Computed values

Compound  System  Theory  Remark  Saddle-point energy with respect to the gaseous reactant [eV]
the reaction CH3OH* → CH3O* + H* on Rh(211) precovered with 1.7 (EtCp) per nm²  1.78 nm² cell  RPBE//rev-vdW-DF2  any barrier to entering the layer is left out  0.70
reaction Ir(MeCp)(chd)* → Ir(cyclo[C(CH2)CHCHCHCH])(chd)* + H* on Ir(111) precovered with 5.6 CO per nm²  1.61 nm² cell, chd: 1,3-cyclohexadiene  rev-vdW-DF2  this method missed its lab check on clean surfaces' barriers; any barrier to entering the layer is left out  -0.32
the reaction Mo(CH2CHCH2)Cp(CO)2* → MoCp(CO)2* + CH2CHCH2* on Mo(110) precovered with 4.6 O per nm²  1.75 nm² cell  r2SCAN+rVV10//rev-vdW-DF2  the same calculation in rev-vdW-DF2 missed its lab check on clean surfaces' barriers; any barrier to entering the layer is left out  -4.88
reaction Ru(CH2CHCH2)2(cod)* → Ru(cyclo[CCH2CH2CHCHCH2CH2CH])(CH2CHCH2)2* + H* on Ru(0001) precovered with 7.5 CO per nm²  1.59 nm² cell, cod: 1,5-cyclooctadiene  RPBE//rev-vdW-DF2  the barrier may be too high, as the path starts above the reactants' lowest state; any barrier to entering the layer is left out  4.10